Computed values

## adsorbate-free anatase TiO2(101), top Ti atom (originally bonded to 5 O) carrying 3 acnac (the surface has 3 H on its O atoms; acnac = 4-iminopent-2-en-2-olate), 1.55 nm² cell
r2SCAN+rVV10 results
remark: a state may be metastable; crowded by its periodic images
Bader partial charge on the titanium atom: 2.31 e
total Bader charge of the ligands: -1.55 e
Δz of the Ti atom (positive outward): 2.89 Å
length of the shortest bond between Ti and a surface atom: 1.83 Å
remaining back-bond count of the Ti atom to the surface: 1